First-principles data

Within DFT (r2SCAN), C substituting for N (site 2 of 8) in Hf3Zr4TiN8 in P3m1 (12.5% C) is found to have a lattice constant a of 3.155 Å, a lattice constant c of 21.75 Å, a mean distance from the doped site to its 6 nearest neighbours of 2.264 Å and a change in volume per atom of 1.081 %.
Within DFT (r2SCAN), φ-AgIn2 in I4/mcm is found to have a lattice constant a of 6.832 Å and a lattice constant c of 5.791 Å. In the lab, it shows a = 6.87, c = 5.6 Å (γ, CuAl2 type (C16)).
cubic VIr₃ in Pm3̄m was studied in DFT (r2SCAN), where its lattice constant a equals 3.816 Å, its density equals 18.75 g/cm³, its mean distance to the nearest neighbour equals 2.698 Å and its mean distance from V to its 12 nearest neighbours equals 2.698 Å. Measurements on it find a = 3.812 Å (L1_2).
Within DFT (r2SCAN), Co at a substitutional site in cubic V in Im3̄m (Co doping level: 12.5%) is found to have a lattice constant a of 2.938 Å, a mean distance from the doped site to its 8 nearest neighbours of 2.544 Å and a change in volume per atom of -4.348 %.
trigonal Ba₃Sc₂ZrO₉ in P3̄m1 was studied in DFT (r2SCAN), where its lattice constant a equals 5.921 Å and its lattice constant c equals 7.266 Å.
Within DFT (r2SCAN), a Mn atom occupying an Ag lattice site in tetragonal SrAgO₂ in P4/mmm (sublattice concentration 1/8) is found to have a lattice constant a of 4.190 Å, a lattice constant c of 3.353 Å, a mean distance from the doped site to its 4 nearest neighbours of 1.897 Å and a change in volume per atom of -0.655 %.
Within DFT (r2SCAN), tetragonal Y₄FeZn₃ in P4/mmm is found to have a lattice constant a of 3.555 Å and a lattice constant c of 14.13 Å.
Within DFT (PBEsol), rhombohedral Co₃Pd₂CuSe₈ in R3m is found to have a lattice constant a of 7.008 Å and a lattice constant c of 17.78 Å.